Formula & Symmetry & System & Theory & Vacuum work function [eV] \\
\hline
MgPtAgGa(110) slab & F-43m & 11.1 Å film & r²SCAN & 4.45 \\
SrLa5In6 & Immm & (001) surface, 8.3 Å film & GGA-PBEsol & 3.33 \\
Sc$_{2}$CuS(001) slab & Cmcm & 11.2 Å film & HSE & 3.16 \\
Rh$_{2}$B(001) slab & Pnnm & 9.4 Å film & HISS+SOC & 5.01 \\
Zr$_{2}$Co$_{2}$Sn(100) slab & Cmmm & 7.7 Å film & v2-sregTM & 4.00 \\
CoTi$_{2}$Ge$_{2}$(100) slab & P4/mbm & 6.1 Å film & DFT-LDA & 4.06 \\
Ti$_{5}$In$_{4}$(110) slab & I4/mmm & 21.4 Å film & mBEEF & 4.57 \\
MoSi$_{3}$C$_{4}$(010) slab & Cm & 4.6 Å film & GGA-PBEsol & 4.79 \\
MnFe$_{2}$Ni$_{3}$(100) slab & C2/m & 11.1 Å film & DFT-LDA & 4.17 \\
Ti$_{3}$GaC(100) slab & P4/mbm & 5.8 Å film & r²SCAN & 2.59 \\
Hf$_{2}$Co$_{4}$Ga$_{3}$(010) slab & C2/m & 8.6 Å film & GGA-PBEsol & 4.37 \\
Nb$_{5}$Ir$_{4}$Rh(101) slab & P4/mmm & 8.4 Å film & r²SCAN & 4.18 \\